First-principles data

Q: What does PBEsol give for V substituting for Nb in Hf4NbC4 in I4/m (1 in 4)?
A: The density of states within about 0.4 eV of the Fermi level is 0.400 states/eV per atom, the spin polarisation near the Fermi level is 5.34 %, the net spin moment of the cell is 1.174 μB and the largest spin moment on one atom is 0.733 μB.

Q: What does HISS give for Cu4Ni in #139?
A: The density of states within about 0.4 eV of the Fermi level is 0.294 states/eV per atom.

Task: estimate the SOGGA result for neutral antisite P on the Au sublattice in AuSrP in #119 (simulation box of 30 atoms).
Answer: density of states within about 0.4 eV of the Fermi level 0.284 states/eV per atom

Q: What does r²SCAN give for Mo substituting for Ru in NbRuPt2 in P4/mmm (1 in 8)?
A: The density of states within about 0.4 eV of the Fermi level is 0.595 states/eV per atom.

Q: What does LDA give for ZnAg4La in #216?
A: The density of states within about 0.4 eV of the Fermi level is 0.446 states/eV per atom.

Task: estimate the HSE06 result for TaB (tantalum monoboride) in #225.
Answer: density of states within about 0.4 eV of the Fermi level 0.143 states/eV per atom

Task: estimate the HSE06 result for neutral antisite Au on the Ga sublattice in GaAu3Mg4 in #123 (simulation box of 32 atoms).
Answer: density of states within about 0.4 eV of the Fermi level 0.236 states/eV per atom

Q: What does r2SCAN+SOC give for substitutional Ta on the Nb site in Nb2HfC3 in #164 (site fraction 1/8)?
A: The density of states within about 0.4 eV of the Fermi level is 0.287 states/eV per atom.

Q: What does WC give for Sc4Y2As3Te3 in #2?
A: The density of states within about 0.4 eV of the Fermi level is 0.459 states/eV per atom.

Q: What does r2SCAN+SOC give for AgYMg2 in #63?
A: The density of states within about 0.4 eV of the Fermi level is 0.589 states/eV per atom.

Task: estimate the r²SCAN result for ScBaP2O8 in #164.
Answer: density of states within about 0.4 eV of the Fermi level 0.671 states/eV per atom

Task: estimate the r²SCAN result for Sb substituting for Se (site 2 of 4) in Ta2WMoSe8 in P-6m2 (1 in 32).
Answer: density of states within about 0.4 eV of the Fermi level 0.444 states/eV per atom

Q: What does SCAN+rVV10 give for Br substituting for Te in La4SbAs2Te in P2/m (1 in 4)?
A: The density of states within about 0.4 eV of the Fermi level is 0.335 states/eV per atom.

Task: estimate the PBEsol result for substitutional Pt on the Hf site (4-fold site) in Hf3Si2 in #127 (site fraction 1/24).
Answer: density of states within about 0.4 eV of the Fermi level 0.628 states/eV per atom

Task: estimate the TM result for In2Ag3LiBa2Ge2 in #25.
Answer: density of states within about 0.4 eV of the Fermi level 0.564 states/eV per atom

Q: What does LDA give for a neutral Hf vacancy in a sheet of Hf2TiSe2Te4 (27-atom cell)?
A: The density of states within about 0.4 eV of the Fermi level is 0.319 states/eV per atom.

Task: estimate the HSE06 result for substitutional Mn on the Co site (site 3 of 5) in Ni4Co5Ru in #6 (10% Mn doping).
Answer: density of states within about 0.4 eV of the Fermi level 0.274 states/eV per atom, spin polarisation near the Fermi level -17.08 %, net spin moment of the cell 30.57 μB and largest spin moment on one atom 3.844 μB

Task: estimate the rVV10 result for P substituting for S (site 2 of 6) in Mo3SnS6Se2 in P3m1 (1 in 18).
Answer: density of states within about 0.4 eV of the Fermi level 0.146 states/eV per atom

Q: What does HSE06 give for a neutral Pt vacancy in BiPd8Pt2 in #2 (simulation box of 33 atoms)?
A: The density of states within about 0.4 eV of the Fermi level is 0.836 states/eV per atom.

Task: estimate the vdW-DF-cx result for ReTa3S6Se2 in #8.
Answer: density of states within about 0.4 eV of the Fermi level 0.363 states/eV per atom

Q: What does vdW-DF-cx give for Y2IrNi in P4/mmm?
A: The density of states within about 0.4 eV of the Fermi level is 0.556 states/eV per atom.

Task: estimate the N12 result for SrMg6Zn4 in P-6m2.
Answer: density of states within about 0.4 eV of the Fermi level 0.381 states/eV per atom

Task: estimate the SOGGA11 result for Rh2V5Ta in #115.
Answer: density of states within about 0.4 eV of the Fermi level 0.976 states/eV per atom

Task: estimate the HSEsol result for V2MoGe6 in C222.
Answer: density of states within about 0.4 eV of the Fermi level 0.326 states/eV per atom

Task: estimate the PBEsol result for neutral antisite Nb on the Mo sublattice in Mo2WNb3 in #65 (simulation box of 24 atoms).
Answer: density of states within about 0.4 eV of the Fermi level 0.730 states/eV per atom

Q: What does r²SCAN give for Zn7AlSc2Ca2 in #35 (closely spaced impurity pair) (remark: doubtful: the average over energy may be far from the value at the Fermi level itself, and can even change the other way)?
A: The density of states within about 0.4 eV of the Fermi level is 0.485 states/eV per atom.

Task: estimate the PBEsol result for a neutral H interstitial in IrB in P63/mmc (32-atom cell).
Answer: density of states within about 0.4 eV of the Fermi level 0.185 states/eV per atom

Q: What does rVV10 give for W6Ta6S12SbTe11 in #157?
A: The density of states within about 0.4 eV of the Fermi level is 0.520 states/eV per atom.

Task: estimate the v2-sregTM result for substitutional Al on the Ni site in Ni2Nb in #227 (site fraction 1/16).
Answer: density of states within about 0.4 eV of the Fermi level 1.360 states/eV per atom

Q: What does PBEsol give for Hf3Zr9Mo3C14F in Cm?
A: The density of states within about 0.4 eV of the Fermi level is 0.273 states/eV per atom.

Task: estimate the PBEsol result for substitutional C on the N site (site 1 of 2) in Hf4SiN3 in #194 (site fraction 1/18) (remark: doubtful: the k-mesh, or the interpolation on it, may be too coarse).
Answer: density of states within about 0.4 eV of the Fermi level 0.340 states/eV per atom

Q: What does MS-PBEl give for a neutral Mo vacancy in MoV2TiN4 in #156 (simulation box of 32 atoms)?
A: The density of states within about 0.4 eV of the Fermi level is 0.463 states/eV per atom.